DFT-r2SCAN run on monoclinic Sc5Se5S2 in C2/m, no. 12 finished: DOS at EF = 0.20 per eV per atom
r2SCAN+rVV10 run on tetragonal Bi3Pd4SrBa2 in P-4m2, no. 115 finished: reflectance at 450 nm = 45 %, reflectance at 550 nm = 39 %, reflectance at 633 nm = 42 %, reflectance at 650 nm = 43 %
DFT-r2SCAN run on cubic Zn20Ir2U in Fd-3m, no. 227 finished: first-neighbor distance r(Ir–Zn) = 2.50 Å, dNN(Zn–Zn) = 2.59 Å, first-neighbor distance r(U–Zn) = 3.05 Å
r2SCAN+rVV10 run on Sr3NI3 in C2/m finished: mean Bader charge on strontium atoms = 1.47 e, mean Bader charge on nitrogen atoms = -1.93 e, mean Bader charge on iodine atoms = -0.83 e